Compound  Theory  Result
(101̄3) grain boundary in ruthenium with carbon filling interstices 1 and 3 and sulfur replacing the host atom at the crowded site  PET-MAD (a learned potential)  segregation energy per defect -0.392 eV; GB energy -0.223 J m⁻²; GB expansion eGB 1.21 angstrom
As for Si in plane 4 (site 2, with 2 Ge and 2 Si as neighbours) at a contact of amorphous Ti0.62(Si,Ge)0.38 on Si0.5Ge0.5, sample 1  PET-MAD (a learned potential, unrelaxed)  bulk-to-site segregation energy -0.0412 eV
In_i in the a-Ti₀.₅₀Si₀.₅₀ layer of a contact to Si (site 1, coordination 2 Ti + 8 Si, sample 10)  PET-MAD (a learned potential, unrelaxed)  bulk-to-site segregation energy 2.03 eV
SiFCl insertion into H₃C-SiH₃  OrbMol (a learned potential, on PBE0 structures)  barrier to insertion 125.45 kJ mol⁻¹; ΔrE -132.61 kJ mol⁻¹; singlet–triplet splitting of the attacking species 282.35 kJ mol⁻¹
P for Si in plane 5 (site 1, with 4 Si as neighbours) at a contact of amorphous Co0.50Si0.50 on Si, sample 1  r2SCAN (our DFT code, unrelaxed, k points: 4)  bulk-to-site segregation energy -0.587 eV; change in n-type Schottky barrier height -0.854 eV
Σ9(114) Rh GB co-doped with Si and B at interstitial positions 2 and 3, respectively, and another B replacing the Rh atom with the small local volume  r2SCAN  segregation energy per defect -0.175 eV; GB energy 1.04 J m⁻²; GB expansion eGB 1.03 angstrom; area-specific resistance 0.7781 fΩ m²
BF insertion into H₃C-GeH₃  CCSD(T) (PySCF, jul-cc-pV(D+d)Z)  ΔrE -203.26 kJ mol⁻¹; singlet–triplet splitting of the attacking species 336.77 kJ mol⁻¹
Si⁰–Si¹⁺–O diffusion step of silicon at the interface of SiO₂ with (110)-oriented silicon (structural model C, entry 47, 2.35 Å Si–Si separation, 141° Si–O–Si angle) subjected to a strain of +3.2%  PET-MAD (a learned potential)  energy of formation relative to the atom in the silicon crystal 4.37 eV; energy after the jump minus energy before -1.96 eV
oxygen on W(110) at +1% strain  r2SCAN (our DFT code, free layers: 2, layers: 4)  E_ads(O) at 1/4 ML -4.39 eV; adsorbate-induced work function change at 1/4 ML -0.24 eV
Ru grain boundary on (101̄2) with its tightly packed Ru atom replaced by S  LDA (SIESTA, unrelaxed, basis: double-ζ polarised)  area-specific resistance 0.6704 fΩ m²
C diffusion hop along the Se_O–Si⁴⁺–O path in Si(001)/SiO₂ interface model B (around site 13, ∠Si–O–Si = 138° and 131°) at a strain of -6.0%  r2SCAN (CP2K, on a learned potential's structure, spin orbit: False)  energy of formation relative to the atom in the silicon crystal 3.88 eV; energy after the jump minus energy before 1.12 eV
Σ9(114) Cu GB + S_Cu (loose site)  r2SCAN  segregation energy per defect -0.274 eV; GB energy 0.571 J m⁻²; GB expansion eGB 0.887 angstrom
oxygen on Be(0001) at +3% strain  r2SCAN (VASP)  E_ads(O) at 1/4 ML -4.13 eV; differential O adsorption energy from 1/4 to 1/2 ML -4.32 eV; E_ads(O) from 1/2 to 1 ML -3.51 eV
second variant of the Σ17(530) grain boundary in molybdenum with carbon occupying interstice 1  PET-MAD (a learned potential)  segregation energy per defect -2.13 eV; GB energy 0.776 J m⁻²; GB expansion eGB 0.276 angstrom
Σ3(111) twin boundary in iridium with hydrogen occupying interstitial position 1 and oxygen replacing the host atom at the large-volume site  PET-MAD (a learned potential)  segregation energy per defect -1.01 eV; GB energy -4.96 J m⁻²; GB expansion eGB 2.71 angstrom
Σ3(111) grain boundary in Mo with O in hole 1 and S in hole 3 and its roomy atom taken out and S for its tight atom  r2SCAN (our DFT code, on a learned potential's structure, mesh ang: 32)  segregation energy per defect -1.96 eV; GB energy -2.32 J m⁻²